With r2SCAN+rVV10, we obtain for BaCa2 in P-3m1 a formation energy of 0.05 eV per atom.
With r2SCAN+rVV10, we obtain for HSi2O3Cl in R3 a formation energy of -2.19 eV per atom.